Interstitial H (charge -1; 4.9 Å into the GaN from the interface at the N face (000-1) of GaN; nearest its centre are H at 0.0 Å, Ga at 1.8 Å and Ga at 1.8 Å) in a stack of Al2SiO5 on GaN(0001) was studied in PBEsol on HSE06 geometries (remark: atoms' shifts narrowly missed their lab check; one small model of the interface), where its defect-induced Ga 2p core-level binding energy shift (initial-state approximation, mean of 2 atoms at 1.8 Å from the defect centre) equals -0.69 eV, its defect-induced Ga 2p core-level binding-energy shift without final-state effects, for an individual atom 1.9 Å from the defect centre equals -0.64 eV, its defect-induced N 1s core-level binding energy shift (initial-state approximation, mean of 2 atoms at 2.3 Å from the defect centre) equals -0.55 eV, its defect-induced N 1s core-level binding energy shift (initial-state approximation, mean of 3 atoms at 2.4 Å from the defect centre, lower-valued of 2 groups there) equals -0.76 eV, its initial-state contribution to the defect-induced N 1s binding-energy shift ΔEB of an individual atom 2.4 Å from the defect center (algebraically higher of 2 distinct shifts at that distance) equals -0.46 eV and its defect-induced Ga 2p core-level binding-energy shift without final-state effects, for an individual atom 2.6 Å from the defect centre equals -0.34 eV.
Within PBEsol on HSE06 geometries, interstitial H (charge -1; 1.0 Å into the amorphous Si3N4 from the interface at the N face (000-1) of GaN; nearest its centre are H at 0.0 Å, Si at 1.5 Å and H at 2.2 Å) in a stack of Si3N4/GaN stack with interfaces on the polar GaN faces (remark: atoms' shifts narrowly missed their lab check; one small model of the interface) is found to have a defect-induced Ga 2p core-level binding-energy shift without final-state effects, for an individual atom 3.2 Å from the defect centre of -0.26 eV and a defect-induced Si 2p core-level binding-energy shift without final-state effects, for an individual atom 3.3 Å from the defect centre of -0.44 eV.